Computed values

Q: What does optPBE-vdW give for BaCoGe2Rh(100) in I-4m2 (4.1 Å film)?
A: The calculated band gap is 0.00 eV.

Q: What does HISS give for BrNdO in P4/nmm?
A: The calculated band gap is 0.00 eV.

Task: estimate the HISS result for inverse Heusler AlCoFe2(110) (4.0 Å film).
Answer: calculated band gap 0.00 eV

Task: estimate the MS-B86bl result for RbNdO2 in R-3m.
Answer: calculated band gap 1.70 eV

Q: What does HSE06 give for a (100) film of Co2Hf2Ir (about 10 Å thick (on the ordered crystal's own axes), with Ni for the outermost Co)?
A: The calculated band gap is 0.00 eV.

Task: estimate the HSE06 result for CaYZn4(100) in Immm (4.4 Å film).
Answer: calculated band gap 0.00 eV

Task: estimate the HSE06 result for Fr2S2Te(110) in Cmc2_1 (19.2 Å film).
Answer: calculated band gap 2.33 eV

Q: What does rev-vdW-DF2 give for AsClSe in P3m1?
A: The calculated band gap is 1.06 eV.

Task: estimate the HSE06 result for the (001) surface of orthorhombic TlO4Cl in Pnma (11.2 Å film).
Answer: calculated band gap 6.29 eV

Task: estimate the HSE06 result for LaNNi2Sb(100) in Cmcm (7.5 Å film).
Answer: calculated band gap 0.00 eV

Q: What does HSE06 give for AlBi2O6Sc(010) in P2_1/c (5.6 Å film)?
A: The calculated band gap is 3.27 eV.

Task: estimate the HSE06 result for AgO2Rb5S in P4/mmm.
Answer: calculated band gap 2.56 eV

Task: estimate the HSE06 result for La6N6Ni4P3Sb in Amm2.
Answer: calculated band gap 0.00 eV

Q: What does WC give for Fe4Ni7Pd(001) in P-1 (18.4 Å film)?
A: The calculated band gap is 0.00 eV.

Task: estimate the HSE06 result for OSc2(11-20) in P-3m1 (4.8 Å film).
Answer: calculated band gap 0.00 eV

Q: What does HISS+SOC give for a (010) film of GaNi2P (about 8 Å thick (on the ordered crystal's own axes))?
A: The calculated band gap is 0.00 eV.

Q: What does HSE06 give for Al5As6In(100) in C2 (6.1 Å film)?
A: The calculated band gap is 1.11 eV.

Q: What does HSE06 give for CsSbSn(110) in C2/m (8.4 Å film)?
A: The calculated band gap is 0.77 eV.

Task: estimate the HSE06 result for the (110) surface of FeIr5In4 in P4/mmm (8.5 Å film).
Answer: calculated band gap 0.00 eV

Task: estimate the r2SCAN result for RbSbSr(100) in P4/nmm (5.6 Å film).
Answer: calculated band gap 0.94 eV

Q: What does r2SCAN give for Al6Co5Ni(100) in P2/m (18.0 Å film)?
A: The calculated band gap is 0.00 eV.

Experiment gives bulk Sb2Se1.5Te1.5 (alloy) an optical gap of 0.09 eV (optical properties).
Task: estimate the HLE17 result for Sb4Se3Te3(010) in Immm (9.1 Å film).
Answer: calculated band gap 0.00 eV

Q: What does HSE06 give for In2PdSc in C2/m?
A: The calculated band gap is 0.00 eV.

Task: estimate the r2SCAN result for the (010) surface of K2PbSeTe in P21/m (13.5 Å film).
Answer: calculated band gap 1.57 eV

Q: What does HSE06+D3(BJ) give for PdPt5S8Te4 in P1?
A: The calculated band gap is 0.33 eV.

Q: What does HISS give for Sc2C in R-3m (remark: doubtful)?
A: The calculated band gap is 0.34 eV.

Task: estimate the rVV10 result for a sheet of Pt3Se7TaTe in Pm (1 layer).
Answer: calculated band gap 0.00 eV

Q: What does HSE06 give for Ni3O4Sr in Pm-3n (remark: doubtful)?
A: The calculated band gap is 1.73 eV.

Task: estimate the HSE06 result for CN2Sc6(100) in C2/m (13.7 Å film).
Answer: calculated band gap 0.00 eV

Task: estimate the PBEsol+DMFT result for MoNi8V in P4/m.
Answer: calculated band gap 0.00 eV

Task: estimate the PBEsol+DMFT result for the (101) surface of Co5InAl4 in P4/mmm (5.6 Å film).
Answer: calculated band gap 0.00 eV

Task: estimate the BEEF-vdW result for the (010) surface of CaY5Se6 in C2/m (18.1 Å film).
Answer: calculated band gap 0.00 eV